PBEsol + transition-state theory with r2SCAN vibrations run on scandium monosilicide in No. 63, Si-rich by 0.2 at.% (remark: the same calculation in r2SCAN missed its lab check on diffusion in compounds; a lower path may exist) finished: local Arrhenius slope −k_B ∂ln D/∂(1/T) at 300 °C for net-transport, non-tracer D of Sc along c = 2.51 eV, log10 of the mass-transport (non-tracer) diffusion coefficient of Sc along the c axis in cm²/s at 100 °C = -39.4, log10 of the mass-transport (non-tracer) diffusion coefficient of Sc along the c axis in cm²/s at 300 °C = -27.6, log10 of the mass-transport (non-tracer) diffusion coefficient of Sc along the c axis in cm²/s at 400 °C = -24.3
r2SCAN + transition-state theory with r2SCAN vibrations run on Al2Sc in Fd-3m, stoichiometric crystal (remark: this method missed its lab check on diffusion in compounds; a lower path may exist) finished: -d ln D/d(1/k_BT) at 300 °C, D being the net-transport (not tracer) diffusivity of Sc = 2.94 eV, log10 D_Sc (cm²/s) at 100 °C, net transport, not tracer = -41.0, log10 D_Sc (cm²/s) at 300 °C, net transport, not tracer = -27.2, log10 D_Sc (cm²/s) at 400 °C, net transport, not tracer = -23.3, D_0 of Sc for net transport (not tracer diffusion) = 0.05 cm²/s, ΔV* for Sc diffusion (net transport, not tracer) = 1.45 atomic volumes
RPBE + transition-state theory with r2SCAN vibrations run on Al3Sc in Pm-3m, 0.2 at.% excess Sc (remark: the same calculation in r2SCAN missed its lab check on diffusion in compounds; a lower path may exist) finished: -d ln D/d(1/k_BT) at 300 °C, D being the net-transport (not tracer) diffusivity of Sc = 1.68 eV, log10 D_Sc (cm²/s) at 100 °C, net transport, not tracer = -27.1, log10 D_Sc (cm²/s) at 300 °C, net transport, not tracer = -19.1, log10 D_Sc (cm²/s) at 400 °C, net transport, not tracer = -16.9